First-principles data

monoclinic Sr₂Ru₂As₂N (space group C2/m, No. 12) / DFT (LDA) / average DOS within approximately ±0.4 eV of the Fermi level 0.506 states/eV per atom
tetragonal ScIrAu₂ (space group P4/mmm, No. 123), Hf-on-Sc substitution, 1 in 8 / DFT (LDA) / average DOS within approximately ±0.4 eV of the Fermi level 0.215 states/eV per atom